Q: What does MACE-MPA-0 (machine-learned potential) give for LaNbSe4 [P-4m2] (remark: doubtful)?
A: The c11 is 79.27 GPa, the c12 is 61.93 GPa, the c13 is 51.66 GPa, the c33 is 137.7 GPa and the c44 is 6.35 GPa.